DFT results

## intermetallic Sc<sub>3</sub>Ag<sub>2</sub> (P-3m1, trigonal)
mBEEF results
ΔH<sub>f</sub>: -0.16 eV atom⁻¹

## intermetallic Fe<sub>6</sub>Co<sub>4</sub>MnNi (C2/m, monoclinic)
GGA-PBEsol results
ΔH<sub>f</sub>: 0.04 eV atom⁻¹

## rubidium telluride (Rb<sub>2</sub>Te<sub>5</sub>) (C2/m, monoclinic)
PET-OMat-S (machine-learned potential) results
ΔH<sub>f</sub>: -0.55 eV atom⁻¹

## Zr<sub>2</sub>S<sub>3</sub>Te (P3m1, trigonal)
rVV10 results
ΔH<sub>f</sub>: -1.48 eV atom⁻¹

## cesium indium ruthenium hydride (CsInRuH<sub>6</sub>) (P312, trigonal)
RPA@r²SCAN results
ΔH<sub>f</sub>: -0.09 eV atom⁻¹

## intermetallic SrMgPd<sub>2</sub>Zn<sub>2</sub> (P-3m1, trigonal)
LDA results
remark: doubtful: it includes the strain energy of another functional's geometry
ΔH<sub>f</sub>: -0.51 eV atom⁻¹

## intermetallic TiCuAl<sub>2</sub> (P4/mmm, tetragonal)
HSE results
remark: doubtful: it includes the strain energy of another functional's geometry
ΔH<sub>f</sub>: -0.40 eV atom⁻¹

## SrAl<sub>2</sub>Te<sub>2</sub>Se<sub>2</sub> (Pnc2, orthorhombic)
AM05 results
ΔH<sub>f</sub>: -1.00 eV atom⁻¹

## In<sub>2</sub>GaAlSb<sub>3</sub>As (P1, triclinic)
r²SCAN results
ΔH<sub>f</sub>: -0.28 eV atom⁻¹

## zirconium cobalt nickel silicide (ZrCoNiSi<sub>2</sub>) (I-4m2, tetragonal)
LDA results
remark: doubtful: it includes the strain energy of another functional's geometry
ΔH<sub>f</sub>: -0.82 eV atom⁻¹

## SnPtS<sub>2</sub>Te<sub>2</sub> (P3m1, trigonal)
HSE results
remark: doubtful: it includes the strain energy of another functional's geometry
ΔH<sub>f</sub>: -0.37 eV atom⁻¹

## cesium rubidium gold antimonide (CsRbAuSb) (P2<sub>1</sub>/m, monoclinic)
GGA-PBEsol results
ΔH<sub>f</sub>: -0.48 eV atom⁻¹

## barium calcium bismuth oxide (Ba<sub>3</sub>Ca<sub>2</sub>Bi<sub>2</sub>O<sub>2</sub>) (P-4m2, tetragonal)
WC results
remark: doubtful: it includes the strain energy of another functional's geometry
ΔH<sub>f</sub>: -1.66 eV atom⁻¹

## Ta2MoC2Si (I4mm)
HSE results
ΔH<sub>f</sub>: -0.19 eV atom⁻¹

## intermetallic Ta<sub>2</sub>AgAl<sub>5</sub> (P4/mmm, tetragonal)
SevenNet-0 (machine-learned potential) results
ΔH<sub>f</sub>: -0.12 eV atom⁻¹

## tantalum tungsten nitride (Ta<sub>5</sub>W<sub>3</sub>N<sub>8</sub>) (C2/m, monoclinic)
r²SCAN+SOC results
ΔH<sub>f</sub>: -0.76 eV atom⁻¹

## lithium lanthanum niobium oxide (LiLa<sub>2</sub>NbO<sub>6</sub>) (P2<sub>1</sub>/c, monoclinic)
r²SCAN+D3(BJ) results
ΔH<sub>f</sub>: -3.36 eV atom⁻¹

## chromium germanide (Cr<sub>7</sub>Ge) (Pm-3, cubic)
BEEF-vdW results
ΔH<sub>f</sub>: 0.04 eV atom⁻¹

## MgHg3STe3 (Amm2)
LAK results
remark: doubtful: it includes the strain energy of another functional's geometry
ΔH<sub>f</sub>: -0.24 eV atom⁻¹

## BeHg<sub>3</sub>Te<sub>2</sub>S<sub>2</sub> (Cmm2, orthorhombic)
SOGGA results
ΔH<sub>f</sub>: -0.21 eV atom⁻¹

## sodium lead tin chloride (Na<sub>2</sub>PbSnCl<sub>6</sub>) (R3, rhombohedral)
r²SCAN+rVV10+SOC results
ΔH<sub>f</sub>: -1.59 eV atom⁻¹

## hafnium niobium nitride (Hf<sub>2</sub>Nb<sub>3</sub>N<sub>4</sub>) (P-3m1, trigonal)
GGA-PBEsol results
ΔH<sub>f</sub>: -1.41 eV atom⁻¹

## Sc<sub>3</sub>Ir<sub>3</sub>Co<sub>3</sub>Al<sub>2</sub>In (Imm2, orthorhombic)
r²SCAN+rVV10 results
ΔH<sub>f</sub>: -0.67 eV atom⁻¹

## Li4CdN2 (R-3m)
SevenNet-0 (machine-learned potential) results
ΔH<sub>f</sub>: -0.28 eV atom⁻¹